Computed values

Within DFT-r2SCAN, orthorhombic FeNi2 (space group Immm, #71) is found to have an E_f of -0.09 eV/atom.
monoclinic Cs4CoTiO6 (space group C2/m, #12) was studied in r2SCAN+U, where its E_f equals -1.99 eV/atom.